First-principles data

Q: What does MS0 give for YNi₃Cu₂ intermetallic (P6/mmm)?
A: The density of states within about 0.4 eV of the Fermi energy is 0.799 states/eV per atom.

Task: estimate the HISS result for Ni substituting for W in HfWSi (Pnma) (1 in 8).
Answer: density of states within about 0.4 eV of the Fermi energy 0.278 states/eV per atom

Task: estimate the BEEF-vdW result for LaCo₃CuC (lanthanum cobalt copper carbide) (P6/mmm).
Answer: density of states within about 0.4 eV of the Fermi energy 0.851 states/eV per atom

Q: What does GAM give for a neutral Zn interstitial in BaZnGa (Pnma) (24-atom cell)?
A: The density of states within about 0.4 eV of the Fermi energy is 0.553 states/eV per atom.

Q: What does r2SCAN+rVV10 give for Cr incorporated on the Co sublattice (Cr_Co) in full-Heusler Co₂FeGe (1 out of 16) (remark: doubtful)?
A: The density of states within about 0.4 eV of the Fermi energy is 0.246 states/eV per atom, the degree of spin polarisation around EF is 45.68 %, the total spin moment per cell is 45 Bohr magnetons and the highest spin magnetic moment among all atomic sites is 3.145 Bohr magnetons.

Q: What does HSEsol give for Mn incorporated on the Rh sublattice (Mn_Rh) in RhPd₇ intermetallic (Fm3̄m) (1 out of 4)?
A: The density of states within about 0.4 eV of the Fermi energy is 0.583 states/eV per atom, the degree of spin polarisation around EF is -72.27 %, the total spin moment per cell is 12.22 Bohr magnetons and the highest spin magnetic moment among all atomic sites is 4.508 Bohr magnetons.

Q: What does DFT (r2SCAN) give for Sn substituting for Si in Ti2Mn2Ir2GaSi (P-4m2) (1 in 4)?
A: The density of states within about 0.4 eV of the Fermi energy is 0.417 states/eV per atom, the degree of spin polarisation around EF is -58.91 %, the total spin moment per cell is 3.67 Bohr magnetons and the highest spin magnetic moment among all atomic sites is 1.189 Bohr magnetons.

Q: What does optB88-vdW give for Ge substituting for As in MgPd7As2Te2 (I4/mmm) (1 in 4)?
A: The density of states within about 0.4 eV of the Fermi energy is 0.421 states/eV per atom.

Task: estimate the r2SCAN+SOC result for a neutral Au vacancy in NbAuAl (I4mm) (27-atom cell).
Answer: density of states within about 0.4 eV of the Fermi energy 0.461 states/eV per atom

Task: estimate the DFT (PBEsol) result for Cu₃BiSe₄ (copper bismuth selenide) (Pmn2₁).
Answer: density of states within about 0.4 eV of the Fermi energy 0.600 states/eV per atom, VRH shear modulus G 13.65 GPa, Hill-averaged Young's modulus 38.33 GPa, ν (Hill average) 0.405, polycrystalline longitudinal sound velocity 3.607 km s⁻¹ and polycrystalline transverse sound velocity 1.445 km s⁻¹

Task: estimate the OFR2 result for MnCo₃Se₄ (manganese cobalt selenide) (P4̄3m).
Answer: density of states within about 0.4 eV of the Fermi energy 0.980 states/eV per atom, degree of spin polarisation around EF -7.20 % and highest spin magnetic moment among all atomic sites 3.768 Bohr magnetons

Task: estimate the hybrid DFT (HSE06) result for Al substituting for B in AlB2-type ZrB2 (P6/mmm) (1 in 16).
Answer: density of states within about 0.4 eV of the Fermi energy 0.095 states/eV per atom